Simulation summary

formula & symmetry & method & result \\
\hline
Ni$_{2}$Pt intermetallic & No. 62 & r2SCAN & nearest neighbours (Ni–Pt) 2.53 Å; nearest neighbours (Ni–Ni) 2.55 Å \\
KNa$_{2}$FeH$_{6}$ (potassium sodium iron hydride) & No. 2 & r2SCAN & nearest neighbours (Fe–H) 1.59 Å; nearest neighbours (Na–H) 2.23 Å; nearest neighbours (K–H) 2.54 Å \\
V$_{6}$InSi (vanadium indium silicide) & No. 200 & r2SCAN & nearest neighbours (V–V) 2.26 Å; nearest neighbours (V–Si) 2.67 Å; nearest neighbours (V–In) 2.73 Å \\
Ag6PuF12 & R-3 & r2SCAN & nearest neighbours (Pu–F) 2.15 Å; nearest neighbours (Ag–F) 2.22 Å \\
MgRh5 & Cmmm & r2SCAN & nearest neighbours (Rh–Rh) 2.65 Å; nearest neighbours (Mg–Rh) 2.69 Å \\
TiNbAs (titanium niobium arsenide) & No. 62 & r2SCAN & nearest neighbours (Nb–As) 2.58 Å; nearest neighbours (Ti–As) 2.65 Å \\
CsNa2LiF4 & Cmcm & r2SCAN & nearest neighbours (Li–F) 1.83 Å; nearest neighbours (Na–F) 2.28 Å; nearest neighbours (Cs–F) 2.97 Å \\
Ti$_{5}$Ir$_{6}$Ga intermetallic & No. 71 & r2SCAN & nearest neighbours (Ir–Ga) 2.61 Å; nearest neighbours (Ti–Ir) 2.64 Å \\